Computed values

- Sr3TiO5 in I4/mcm, #140, Na_Sr center (10-fold site), 1 in 12: WC net spin magnetization integrated over the cell 1 Bohr magnetons, max. atomic spin moment m_s 0.236 Bohr magnetons